First-principles data

At the PBEsol on r2SCAN geometries level, Hf in solid solution in Al2Au [Fm-3m] (rich limits from the elemental reference phases or the onset of spontaneous vacancy formation, neglecting secondary compound phases) (remark: the same calculation in r2SCAN missed its lab check) shows an activation energy for Al-vacancy-mediated diffusion at equilibrium under Au-rich conditions, referenced to the most stable site of 2.06 eV and an equilibrium activation energy for diffusion by the Al vacancy mechanism, relative to its most stable site (Al-rich limit) of 2.74 eV. At the RPBE on r2SCAN geometries level, Sb in solid solution in Al2Cu [I4/mcm] (rich limits from the elemental reference phases or the onset of spontaneous vacancy formation, neglecting secondary compound phases) (remark: the same calculation in r2SCAN missed its lab check; this route is in doubt) shows an activation energy for Al-vacancy-mediated diffusion at equilibrium under Cu-rich conditions, referenced to the most stable site of 1.50 eV and an equilibrium activation energy for diffusion by the Al vacancy mechanism, relative to its most stable site (Al-rich limit) of 1.72 eV. According to RPBE on r2SCAN geometries, Y in solid solution in ScAl3 [Pm-3m] (rich limits from the elemental reference phases or the onset of spontaneous vacancy formation, neglecting secondary compound phases) (remark: the same calculation in r2SCAN missed its lab check; this route is in doubt) has an equilibrium activation energy for diffusion by the Al vacancy mechanism, relative to its most stable site (Al-rich limit) of 5.35 eV and an activation energy for Al-vacancy-mediated diffusion at equilibrium under Sc-rich conditions, referenced to the most stable site of 2.44 eV. According to r2SCAN meta-GGA, Cd in solid solution in AlRh [Pm-3m] (rich limits from the elemental reference phases or the onset of spontaneous vacancy formation, neglecting secondary compound phases) (remark: this method missed its lab check) has an activation energy for Al-vacancy-mediated diffusion at equilibrium under Rh-rich conditions, referenced to the most stable site of 2.26 eV and an equilibrium activation energy for diffusion by the Al vacancy mechanism, relative to its most stable site (Al-rich limit) of 4.05 eV. According to optB86b-vdW on r2SCAN geometries, Sn in solid solution in Al2Pt [Fm-3m] (rich limits from the elemental reference phases or the onset of spontaneous vacancy formation, neglecting secondary compound phases) (remark: the same calculation in r2SCAN missed its lab check) has an activation energy for Al-vacancy-mediated diffusion at equilibrium under Pt-rich conditions, referenced to the most stable site of 1.73 eV and an equilibrium activation energy for diffusion by the Al vacancy mechanism, relative to its most stable site (Al-rich limit) of 3.79 eV. According to RPBE on r2SCAN geometries, Fe in solid solution in Al3Nb [I4/mmm] (rich limits from the elemental reference phases or the onset of spontaneous vacancy formation, neglecting secondary compound phases) (remark: the same calculation in r2SCAN missed its lab check) has an activation energy for Al-vacancy-mediated diffusion at equilibrium under Nb-rich conditions, referenced to the most stable site of 2.61 eV and an equilibrium activation energy for diffusion by the Al vacancy mechanism, relative to its most stable site (Al-rich limit) of 4.62 eV. At the RPBE on r2SCAN geometries level, Fe in solid solution in AlOs [Pm-3m] (rich limits from the elemental reference phases or the onset of spontaneous vacancy formation, neglecting secondary compound phases) (remark: the same calculation in r2SCAN missed its lab check) shows an activation energy for Al-vacancy-mediated diffusion at equilibrium under Os-rich conditions, referenced to the most stable site of 6.15 eV and an equilibrium activation energy for diffusion by the Al vacancy mechanism, relative to its most stable site (Al-rich limit) of 8.21 eV.